Calculated properties

Compound	Symmetry	System	Method	Remark	Result
tin germanide (Sn3Ge11)	R3m, no. 160	silicon-for-tin substitution (site 2 of 3), substitution level 1/9	r²SCAN	-	unit-cell edge length a 4.135 Å; unit-cell parameter c 70.96 Å; doped-site bond distance d_avg, averaged over the 4 nearest neighbours 2.405 Å; relative change in volume per atom -1.587 %
GeHfO3	R3m, no. 160	-	r2SCAN+D3(BJ)	-	harmonic average of the effective mass of holes over crystal directions 1.497 m0
ZrTi2Fe3 intermetallic	P4/mmm, no. 123	-	GGA-PBEsol	-	volume 13 A^3/atom
ordered Hf0.6Zr0.4SSe	Cm, no. 8	-	r2SCAN+D3(BJ)	-	mean interlayer d-spacing 6.053 Å
barium copper aluminum silicide (BaCuAlSi2)	I-4m2, no. 119	(100) face, 4.3 Å thick film	GGA-PBEsol	-	N(E) within ~0.2 eV of EF 0.536 states/eV per atom
ruthenium gallium fluoride (RuGaF6)	R-3, no. 148	neutral vacancy on the ruthenium sublattice, calculated in a cell of 32 atoms	r2SCAN+rVV10	-	net spin magnetic moment per cell 6 Bohr magnetons; largest atomic spin magnetic moment 1.282 Bohr magnetons
Ti5WMn4 intermetallic	P4/mmm, no. 123	-	MACE-MPA-0 (machine-learned potential)	-	lowest optical-branch frequency at the BZ center (negative for an imaginary mode) 48.01 cm-1
NiMoO4	Cmcm	(110) surface, 14.1 Å film	HSE	-	largest atomic spin magnetic moment 1.756 Bohr magnetons
Ta6Mo5Co intermetallic	Immm, no. 71	(001) face, 13.5 Å thick film	r2SCAN+rVV10	-	surface energy 3.4 J m⁻²
Hf2VSe4S2	C2/m, no. 12	-	r²SCAN	-	N(E) within ~0.4 eV of EF 0.358 states/eV per atom; electron spin polarization in an energy window around EF 70.49 %; largest atomic spin magnetic moment 1.372 Bohr magnetons
ZrHfCSb	P-3m1, no. 164	(11-20) face, 5.1 Å thick film	HSE12s	doubtful: it includes the strain energy of another functional's geometry	surface energy 1.9 J m⁻²
BaZnIn intermetallic	C2/m, no. 12	-	OFR2	-	N(E) within ~0.2 eV of EF 0.754 states/eV per atom
Ti3Co5 intermetallic	Cmmm, no. 65	scandium-for-titanium substitution (10-fold site), substitution level 1/12	GGA-PBEsol	-	unit-cell edge length a 6.406 Å; cell parameter along the b axis 7.656 Å; unit-cell parameter c 3.873 Å; doped-site bond distance d_avg, averaged over the 10 nearest neighbours 2.580 Å; relative change in volume per atom 0.989 %
plutonium cobalt carbide (PuCoC2)	Amm2, no. 38	(010) face, 4.5 Å thick film	rVV10	-	N(E) within ~0.2 eV of EF 1.430 states/eV per atom; electron spin polarization in an energy window around EF 92.86 %; largest atomic spin magnetic moment 4.681 Bohr magnetons
francium lead antimonide (FrPbSb)	C2/m, no. 12	(010) face, 9.2 Å thick film	HISS	-	calculated band-gap energy 0.2 eV
scandium iron silicide (ScFeSi)	P4/nmm, no. 129	cobalt-for-iron substitution, substitution level 1/8	GGA-PBEsol	-	substitution energy -0.4 eV